{"formula": "NbV2B3", "sg": "I4/mmm", "xc": "DFT (PBEsol)", "average DOS within approximately ±0.4 eV of the Fermi level [states/eV per atom]": 0.266}
{"formula": "ferroelectric LiTaO3", "sg": "R3c", "xc": "DFT (PBE)", "elastic constant C44 [GPa]": 85.78, "highest Gamma-point phonon wavenumber of the calculated cell [cm-1]": 885.5, "ν_VRH": 0.220, "isotropic aggregate VP [km/s]": 5.709, "polycrystalline shear wave velocity [km/s]": 3.421, "Debye temperature ΘD from the average sound velocity [K]": 509.1, "measured": "C44 94 GPa (single crystal, 298 K), Poisson's ratio 0.207 (trigonal, 298 K, Hill average of measured adiabatic single-crystal elastic constants), longitudinal speed of sound 6.19 km/s (acoustic velocity for backward Brillouin scattering), transverse speed of sound 3.514 km/s (trigonal, 298 K, Hill average of measured adiabatic single-crystal elastic constants), Debye temperature 504 K (from elastic constants, tantalum-rich crystal)"}
{"formula": "WGeSi", "sg": "P4/nmm, #129", "xc": "DFT (PBEsol)", "bulk modulus B [GPa]": 210}
{"formula": "ScInO3", "sg": "R3c", "xc": "vdW-DF-cx", "CBM effective mass [m_0]": 0.40}
{"formula": "Pt₂Ga₃", "sg": "P-3m1, #164", "case": "nickel atom occupying a platinum lattice site, substituted fraction x = 1/12", "xc": "DFT (PBEsol)", "a-axis lattice constant [Å]": 4.213, "c-axis length [Å]": 5.222, "average nearest-neighbor distance at the 11-coordinate dopant site [Å]": 2.634, "relative change in volume per atom [%]": -1.270}
{"formula": "InGa₂Al₂As₅(11-20) slab", "sg": "R3m, #160", "case": "8.2 Å slab", "xc": "PET-MAD-S 1.6+D3(BJ) (machine-learned potential)", "γ_surf [J m⁻²]": 0.82}
{"formula": "D019 NbCo₃", "case": "tungsten atom occupying a niobium lattice site, substituted fraction x = 1/6", "xc": "rVV10", "remark": "doubtful: the average over energy may be far from the value at the Fermi level itself, and can even change the other way", "average DOS within approximately ±0.4 eV of the Fermi level [states/eV per atom]": 1.056}
{"formula": "Nb", "sg": "Im-3m", "case": "Li substituting for Nb, 1 in 32", "xc": "PET-OMat-S (machine-learned potential)", "substitution energy [eV]": 1.45}
{"formula": "ZnPS₃", "sg": "C2/m, #12", "case": "2D form, 2-layer stack", "xc": "r2SCAN+rVV10", "conduction band minimum below the vacuum level [eV]": 3.63}
{"formula": "BaRhAgAs2", "sg": "I-4m2", "xc": "DFT (PBE)", "a-axis lattice constant [Å]": 4.424, "c-axis length [Å]": 11.70, "ρ [g cm⁻³]": 7.219, "nearest-neighbor distance averaged over all atoms [Å]": 2.767, "shortest interatomic distance d_min [Å]": 2.580}
{"formula": "CrB-type YGe(010) slab", "case": "16.1 Å slab", "xc": "DFT (PBEsol)", "average DOS within approximately ±0.2 eV of the Fermi level [states/eV per atom]": 0.536}
{"formula": "In₆Se₃TeS₂", "sg": "Cm, #8", "xc": "PET-OMat-S+D3(BJ) (machine-learned potential)", "mean atomic volume [Å3/atom]": 29.4}